At the DFT (PBEsol) level, the band of the umbrella of CH3 bonded to Si (3 modes per cell) at the reacting site before the step O-SiMe3* + ZrCl4 → O-ZrCl3* + SiMe3Cl (earlier: SiMe3(NMe2) binds at O-H and loses NMe2 as HNMe2) on Q³ α-cristobalite SiO2(101) surface (4.9 SiOH nm⁻²) (in-plane cell area of 1.6 nm²) (remark: such values missed their lab check in r2SCAN+rVV10) shows a mean harmonic wavenumber weighted by IR intensity of 1216 cm-1.